compound  symmetry  system  theory  result  experiment
CuAlSeS  No. 8  -  r²SCAN  density 4.161 g/cm³; mean distance to the nearest neighbour 2.274 Å; lattice constant a 6.647 Å; lattice constant b 11.50 Å; lattice constant c 6.313 Å; β of the conventional cell 90.06 °  -
YPt₂Si₂  No. 139  -  r²SCAN  density 10.38 g/cm³; mean distance to the nearest neighbour 2.550 Å; lattice constant a 4.179 Å; lattice constant c 9.802 Å; mean distance from the Pt site to its 4 nearest neighbours 2.452 Å  -
Ge₇S₅Se₂  No. 166  -  r²SCAN  density 4.819 g/cm³; mean distance to the nearest neighbour 2.720 Å; lattice constant a 3.862 Å; lattice constant c 66.16 Å; mean distance from the Ge site to its 6 nearest neighbours 2.730 Å  -
AgCuSn  No. 107  -  PBEsol  density 9.306 g/cm³; mean distance to the nearest neighbour 2.741 Å; lattice constant a 3.520 Å; lattice constant c 8.358 Å; mean distance from the Sn site to its 14 nearest neighbours 3.038 Å  -
NaLiMgTe₂  No. 156  -  r²SCAN  density 3.658 g/cm³; mean distance to the nearest neighbour 2.854 Å; lattice constant a 4.605 Å; lattice constant c 7.649 Å; mean distance from the Te site to its first shell of neighbours 2.984 Å  -
HfPdCuSi₂  No. 119  -  r²SCAN  density 9.086 g/cm³; mean distance to the nearest neighbour 2.442 Å; lattice constant a 3.778 Å; lattice constant c 10.36 Å; mean distance from the Pd site to its 8 nearest neighbours 2.528 Å  -
Mg₃CdS₄  No. 215  -1.5% uniaxial deformation along [001]  r²SCAN  density 2.807 g/cm³; mean distance to the nearest neighbour 2.459 Å; shortest distance from Mg to its first shell of neighbours 2.447 Å; longest distance from Mg to its first shell of neighbours 2.447 Å; mean transverse strain 0.628 %  -
K₂PdSe₂  No. 71  -  PBEsol  density 4.330 g/cm³; mean distance to the nearest neighbour 2.818 Å; lattice constant a 3.755 Å; lattice constant b 7.264 Å; lattice constant c 9.633 Å; mean distance from the Se site to its 2 nearest neighbours 2.476 Å  -
PbGeSeTe  No. 160  -  PBEsol  density 7.391 g/cm³; mean distance to the nearest neighbour 2.910 Å; lattice constant a 4.225 Å; lattice constant c 21.20 Å; mean distance from the Ge site to its 6 nearest neighbours 2.910 Å  -
ZrNbRu₂  No. 123  -  r²SCAN  density 9.718 g/cm³; mean distance to the nearest neighbour 2.763 Å; lattice constant a 3.178 Å; lattice constant c 6.537 Å; mean distance from the Nb site to its 8 nearest neighbours 2.746 Å  -
BaCa₃Zn₂  No. 99  -  PBEsol  density 3.432 g/cm³; mean distance to the nearest neighbour 3.175 Å; lattice constant a 3.743 Å; lattice constant c 13.41 Å; mean distance from the Ca site to its first shell of neighbours 3.470 Å  -
zinc-blende BeS  F-43m  -1% uniaxial strain along [110]  r²SCAN  density 2.372 g/cm³; mean distance to the nearest neighbour 2.102 Å; shortest distance from Be to its first shell of neighbours 2.102 Å; longest distance from Be to its first shell of neighbours 2.110 Å; mean transverse strain 0.198 %  unstrained BeS (ZnS type, F-43m): density = 2.36 g/cm³
KRbGa₂Te₄  No. 97  -  HSE06  density 4.718 g/cm³; mean distance to the nearest neighbour 2.874 Å; lattice constant a 8.792 Å; lattice constant c 7.052 Å; mean distance from Rb to its 10 nearest neighbours 3.702 Å; mean distance from K to its 10 nearest neighbours 3.702 Å  -
Zr₃AuGa₅  No. 189  -  r²SCAN  density 8.449 g/cm³; mean distance to the nearest neighbour 2.640 Å; lattice constant a 6.838 Å; lattice constant c 3.976 Å; mean distance from the Au site to its 9 nearest neighbours 2.711 Å  -
FrCs₄HBr₄  No. 87  -  r²SCAN  density 3.808 g/cm³; mean distance to the nearest neighbour 3.492 Å; lattice constant a 11.39 Å; lattice constant c 7.228 Å; mean distance from Fr to its 6 nearest neighbours 3.629 Å; mean distance from Cs to its 6 nearest neighbours 3.606 Å  -
Cd₄SSe₂Te  No. 12  -  r²SCAN  density 6.730 g/cm³; mean distance to the nearest neighbour 2.781 Å; lattice constant a 13.46 Å; lattice constant b 4.041 Å; lattice constant c 7.077 Å; β of the conventional cell 100.3 °  -
Cd₃Ga₃As₃SeS₂  No. 8  -  r²SCAN  density 5.179 g/cm³; mean distance to the nearest neighbour 2.440 Å; lattice constant a 7.052 Å; lattice constant b 12.21 Å; lattice constant c 7.200 Å; β of the conventional cell 109.0 °  -
CaPbO₃  No. 12  -  r²SCAN  density 6.417 g/cm³; mean distance to the nearest neighbour 2.152 Å; lattice constant a 12.55 Å; lattice constant b 3.770 Å; lattice constant c 6.486 Å; β of the conventional cell 95.07 °  -
Cu3Au2Sn  C2/m  -  PBEsol  density 12.80 g/cm³; mean distance to the nearest neighbour 2.607 Å; lattice constant a 8.967 Å; lattice constant b 3.405 Å; lattice constant c 6.364 Å; β of the conventional cell 110.1 °  -
InSbS₂  No. 123  -  r²SCAN  density 5.375 g/cm³; mean distance to the nearest neighbour 2.799 Å; lattice constant a 4.074 Å; lattice constant c 5.598 Å; mean distance from the S site to its 6 nearest neighbours 2.853 Å  -
Ru₂Ag  No. 187  -  r²SCAN  density 11.61 g/cm³; mean distance to the nearest neighbour 2.655 Å; lattice constant a 2.726 Å; lattice constant c 13.78 Å; mean distance from the Ag site to its 12 nearest neighbours 2.807 Å  -
HgCd₂S₂Te  No. 156  -  r²SCAN  density 5.971 g/cm³; mean distance to the nearest neighbour 2.595 Å; lattice constant a 4.321 Å; lattice constant c 21.23 Å; mean distance from the Cd site to its 4 nearest neighbours 2.635 Å  -
VRu3B  Pm-3m  -  r²SCAN  density 9.521 g/cm³; mean distance to the nearest neighbour 2.162 Å; lattice constant a 3.993 Å; mean distance from the V site to its 12 nearest neighbours 2.823 Å  -
BaInAlGe₂  No. 156  -  r²SCAN  density 5.261 g/cm³; mean distance to the nearest neighbour 2.807 Å; lattice constant a 4.434 Å; lattice constant c 7.866 Å; mean distance from the Ba site to its 6 nearest neighbours 3.349 Å  -